Simulation summary

formula, space group, method, surface energy [J m-2]
triclinic Ca16CoO32Si7 (001), No. 1, r²SCAN, 1.01
cubic N7OTi8 (100), No. 225, r2SCAN+rVV10, 1.83